DFT results

When CuK$_2$Sb (Cmcm) (biaxially strained by +2% in the (001) plane) is calculated with PET-OMAD-S (machine-learned potential), the strain-induced change in total energy is 2.486 meV/atom and the average in-plane normal stress (+ tensile, − compressive) is 0.622 GPa.
We ran PET-MAD-S 1.6 (machine-learned potential) on NbTl$_3$S$_2$Se$_2$ (Fmm2) (-3.6% biaxial strain parallel to (001), zero out-of-plane strain) and found that its strain-induced change in total energy is 14.16 meV/atom and its average in-plane normal stress (+ tensile, − compressive) is -2.257 GPa.
We ran MACE-MPA-0 (machine-learned potential) on CrRb$_2$F$_6$ (Fm-3m) (biaxially strained by +2% in the (001) plane) and found that its strain-induced change in total energy is 0.323 meV/atom and its average in-plane normal stress (+ tensile, − compressive) is 0.187 GPa.
We ran DFT (r2SCAN) on TiGeO4 (P-421m) (-1.5% biaxial strain in the (001) plane) and found that its strain-induced change in total energy is 6.002 meV/atom and its average in-plane normal stress (+ tensile, − compressive) is -6.204 GPa.
We ran PET-OMat-S (machine-learned potential) on ordered Ta$_{0.5}$Nb$_{0.5}$Ru (P4/mmm) (+1.6% biaxial strain parallel to (001), zero out-of-plane strain) and found that its strain-induced change in total energy is 12.61 meV/atom and its average in-plane normal stress (+ tensile, − compressive) is 7.582 GPa.
We ran DFT (PBEsol) on AuRbSe (Cmcm) (+4.5% shear deformation between [001] and [010]) (remark: doubtful: it relaxed to a cell whose proportions differ from the given one's by over 8%) and found that its strain-induced change in total energy is 3.310 meV/atom and its shear stress is 0.767 GPa.
When BiSbS3 (R3m) (+1.5% uniaxial strain along [1-100]) is calculated with PBE+D3(BJ), the strain-induced change in total energy is 1.194 meV/atom and the uniaxial stress (tension positive) is 1.109 GPa.
When AlIn$_6$PAs$_6$ (Cm) (+2% biaxial strain parallel to (010), zero out-of-plane strain) is calculated with DFT (r2SCAN), the strain-induced change in total energy is 9.515 meV/atom and the average in-plane normal stress (+ tensile, − compressive) is 2.710 GPa.
We ran r2SCAN+D3(BJ) on cubic aluminum phosphide (ε_[110] = -1.5%, uniaxial) and found that its strain-induced change in total energy is 1.965 meV/atom and its uniaxial stress (tension positive) is -2.114 GPa.
We ran DFT (r2SCAN) on VTaTiSi$_6$ (P2) (+2% biaxial strain parallel to (100), zero out-of-plane strain) (remark: doubtful) and found that its strain-induced change in total energy is 15.57 meV/atom.
We ran PET-OMat-S+D3(BJ) (machine-learned potential) on MoWS$_3$Se (Cm) (+3% biaxial strain parallel to (100), zero out-of-plane strain) and found that its strain-induced change in total energy is 25.60 meV/atom and its average in-plane normal stress (+ tensile, − compressive) is 7.162 GPa.
When In3GaTeSe3 (P3m1) (-3.6% uniaxial strain along [1-100]) is calculated with PET-OMat-S+D3(BJ) (machine-learned potential), the strain-induced change in total energy is 6.154 meV/atom and the uniaxial stress (tension positive) is -1.865 GPa.
We ran SevenNet-0 (machine-learned potential) on barium cadmium tantalate (P-3m1) (biaxially strained by +1.5% in the (0001) plane) and found that its strain-induced change in total energy is 4.692 meV/atom and its average in-plane normal stress (+ tensile, − compressive) is 3.280 GPa.
We ran PET-OMat-S (machine-learned potential) on manganese distannide (I4/mcm) (biaxially strained by -1.5% in the (100) plane) and found that its strain-induced change in total energy is 5.747 meV/atom and its average in-plane normal stress (+ tensile, − compressive) is -3.283 GPa.
We ran PBEsol+D3(BJ) on ordered Hg$_{0.5}$Zn$_{0.5}$S (Cm) (+1.5% biaxial strain parallel to (010), zero out-of-plane strain) and found that its strain-induced change in total energy is 4.946 meV/atom and its average in-plane normal stress (+ tensile, − compressive) is 2.318 GPa.
When Mo$_2$NbZrN$_4$ (P2/m) (biaxially strained by -1.5% in the (001) plane) is calculated with PET-OMat-S (machine-learned potential), the strain-induced change in total energy is 8.160 meV/atom and the average in-plane normal stress (+ tensile, − compressive) is -8.195 GPa.
We ran CHGNet 0.3.0 (machine-learned potential) on orthorhombic ordered In$_{0.5}$Ga$_{0.25}$Al$_{0.25}$As (Pmm2) (under biaxial strain of +3.6% in the (010) plane) and found that its strain-induced change in total energy is 9.855 meV/atom and its average in-plane normal stress (+ tensile, − compressive) is 1.728 GPa.
We ran DFT (r2SCAN) on orthorhombic Ca2Si (Pnma) (-3% uniaxial strain along [010]) and found that its strain-induced change in total energy is 4.887 meV/atom and its uniaxial stress (tension positive) is -1.867 GPa.
When rhombohedral BiFeO3 (R3c) (-1% uniaxial strain along [11-20]) is calculated with MACE-MPA-0 (machine-learned potential) (remark: not the ground state), the strain-induced change in total energy is 0.525 meV/atom and the uniaxial stress (tension positive) is -1.274 GPa.
We ran DFT (PBEsol) on InGa5As6 (Pmm2) (+2.25% shear strain between [001] and [100]) and found that its strain-induced change in total energy is 1.864 meV/atom and its shear stress is 1.122 GPa.
We ran MACE-MPA-0 (machine-learned potential) on AlScLa$_2$O$_6$ (I4/m) (+2% [100] uniaxial strain, lateral dimensions fixed) and found that its strain-induced change in total energy is 4.115 meV/atom and its uniaxial stress (tension positive) is 5.282 GPa.
We ran SevenNet-0 (machine-learned potential) on ordered Cd$_{0.5}$Zn$_{0.5}$Te (P-4m2) (biaxially strained by -1% in the (001) plane) and found that its strain-induced change in total energy is 0.608 meV/atom and its average in-plane normal stress (+ tensile, − compressive) is -0.328 GPa.
We ran PET-OMat-S (machine-learned potential) on titanium dioxide(B) (-3% [010] uniaxial strain, lateral dimensions fixed) and found that its strain-induced change in total energy is 11.47 meV/atom and its uniaxial stress (tension positive) is -10.27 GPa.
We ran MACE-MPA-0+D3(BJ) (machine-learned potential) on Ga$_4$ZnCdO$_8$ (F-43m) (ε_[110] = -2.4%, uniaxial) and found that its strain-induced change in total energy is 3.478 meV/atom and its uniaxial stress (tension positive) is -4.163 GPa.